DFT results

[r²SCAN+rVV10] monoclinic C10H14N8NiO2 (space group C2/m, #12): magnetisation = 0.067 T
[r²SCAN] tetragonal Fe2NiZn (space group P4mm, #99): magnetisation = 1.46 T, spin polarisation at Fermi level = -46 %